First-principles data

Substitutional Sc on the Hf site in tetragonal Al5 Hf1 Ni1 in #123 (1 in 4) was studied in HSE06 (remark: doubtful: it includes the strain energy of another functional's geometry), where its substitution energy E_sub equals -0.46 eV.

Au substituting for Pt (site 1 of 3) in La2Pt4Al3Si in P-4m2 (1 in 16) was studied in r2SCAN+rVV10 (remark: doubtful), where its substitution energy E_sub equals 0.98 eV.

Substitutional vanadium on the Ti site in orthorhombic Mg2 O4 Ti1 in #55 (1 in 4) was studied in HSE06 (remark: doubtful: it includes the strain energy of another functional's geometry), where its substitution energy E_sub equals 1.88 eV.

Within vdW-DF, substitutional Al on the Ge site in trigonal Cu2 Ge1 Se3 in #157 (1 in 6) (remark: doubtful: it includes the strain energy of another functional's geometry) is found to have a substitution energy E_sub of -2.21 eV.

Within HSE06, substitutional Cu on the Pb site in orthorhombic O3 Pb1 Zr1 in #74 (1 in 8) (remark: doubtful: it includes the strain energy of another functional's geometry) is found to have a substitution energy E_sub of 3.01 eV.

Within LDA, substitutional Re on the Sc site in rock salt ScN (1 in 16) (remark: doubtful: it includes the strain energy of another functional's geometry) is found to have a substitution energy E_sub of 3.95 eV.

Substitutional Fe on the Zn site (next to 3 Se and 1 Te) in monoclinic ordered ZnSe0.8Te0.2 in #8 (1 in 15) was studied in HSE06, where its substitution energy E_sub equals 0.45 eV.

Substitutional Ag on the Mg site in trirutile-type MgTa2O6 (1 in 4) was studied in SevenNet-l3i5 (machine-learned potential), where its substitution energy E_sub equals 6.40 eV.

Substitutional Ca on the Ti site in tetragonal Ag1 Ti2 in #139 (1 in 18) was studied in r2SCAN, where its substitution energy E_sub equals 1.64 eV.

Within HSE06, substitutional Si on the Al site (site 3 of 5) in tetragonal Al7 Ba2 Ge1 in #115 (1 in 28) is found to have a substitution energy E_sub of 0.02 eV.

Substitutional B on the N site (next to 6 Ta) in trigonal C1 N2 Nb1 Ta2 in #156 (1 in 8) was studied in MACE-MPA-0 (machine-learned potential), where its substitution energy E_sub equals 2.12 eV.

Substitutional Co on the W site in monoclinic O4 Sr1 W1 in #15 (1 in 4) was studied in TM (remark: doubtful: it includes the strain energy of another functional's geometry), where its substitution energy E_sub equals 8.01 eV.

Within HSE06, substitutional Ni on the Fe site in monoclinic Ca1 Fe1 O5 Sb1 in #15 (1 in 4) is found to have a substitution energy E_sub of 2.12 eV.

Substitutional Rh on the Co site in orthorhombic Co1 Ir2 Mo1 in #63 (1 in 8) was studied in r2SCAN-L (remark: doubtful: it includes the strain energy of another functional's geometry), where its substitution energy E_sub equals -0.24 eV.

Substitutional Si on the As site in monoclinic As1 H1 Sr1 in #11 (1 in 16) was studied in BEEF-vdW (remark: doubtful: it includes the strain energy of another functional's geometry), where its substitution energy E_sub equals 2.08 eV.

Within PBEsol, substitutional Cd on the In site in monoclinic Ga2 In2 Mg7 in #12 (1 in 6) is found to have a substitution energy E_sub of 0.03 eV.

Within BEEF-vdW, substitutional Cs on the Rb site in tetragonal F6 Mg1 Na1 Rb2 in #139 (1 in 6) (remark: doubtful: it includes the strain energy of another functional's geometry) is found to have a substitution energy E_sub of 0.15 eV.

Within MS1, substitutional Si on the C site in cubic C1 In2 Y6 in #225 (1 in 4) (remark: doubtful: it includes the strain energy of another functional's geometry) is found to have a substitution energy E_sub of 1.75 eV.

Substitutional Si on the Al site (next to 6 Al, 2 Cu and 6 Ni) in orthorhombic Al6 Co1 Cu2 Ni3 in #38 (1 in 12) was studied in SOGGA, where its substitution energy E_sub equals 0.15 eV.

Substitutional As on the Te site in cubic Cl2 Hg3 Te2 in #199 (1 in 8) was studied in r2SCAN+D4, where its substitution energy E_sub equals 1.42 eV.

Within r2SCAN-L, C substituting for B in Mo5B2P in Fmmm (1 in 8) (remark: doubtful: it includes the strain energy of another functional's geometry) is found to have a substitution energy E_sub of 1.65 eV.

Within r2SCAN, Cu substituting for Ti in C15 TiCo2 in Fd-3m (1 in 8) is found to have a substitution energy E_sub of 1.34 eV.

Substitutional Al on the Cd site (site 4 of 4) in trigonal Cd2 Mg1 S3 in #156 (1 in 12) was studied in AM05 (remark: doubtful: it includes the strain energy of another functional's geometry), where its substitution energy E_sub equals 0.11 eV.

Within LDA, substitutional Cd on the Cr site (4-fold site) in cubic C6 Cr23 in #225 (1 in 23) (remark: doubtful: it includes the strain energy of another functional's geometry) is found to have a substitution energy E_sub of 1.76 eV.

Within mBEEF, S substituting for As (site 2 of 5) in InAl5As5Sb in Pm (1 in 20) (remark: doubtful: it includes the strain energy of another functional's geometry) is found to have a substitution energy E_sub of 0.61 eV.

Substitutional Sn on the vanadium site in 1T-VS2 (1 in 9) was studied in rVV10, where its substitution energy E_sub equals 2.35 eV.

Sn substituting for Ir in Nb3Ir in Pm-3n (1 in 8) was studied in PBEsol, where its substitution energy E_sub equals 1.14 eV.

Substitutional Sn on the Mg site (12-fold site) in orthorhombic Mg2 Si1 in #62 (1 in 16) was studied in r2SCAN, where its substitution energy E_sub equals 0.99 eV.

Within PBEsol, Cl substituting for Se (site 4 of 4) in BeZn3Se4 in R3m (1 in 16) is found to have a substitution energy E_sub of 1.37 eV.

Within PET-OMat-S (machine-learned potential), substitutional Pb on the Sn site in C15b Laves phase MgCu4Sn (1 in 4) is found to have a substitution energy E_sub of 0.63 eV.

In substituting for Bi in Pt2BiTe3 in P-3m1 (1 in 6) was studied in r2SCAN+D3(BJ)+SOC (remark: doubtful: it includes the strain energy of another functional's geometry), where its substitution energy E_sub equals -0.39 eV.

Within TM, substitutional S on the P site (site 1 of 4) in rhombohedral ordered InP0.5As0.5 in #160 (1 in 12) (remark: doubtful: it includes the strain energy of another functional's geometry) is found to have a substitution energy E_sub of 0.06 eV.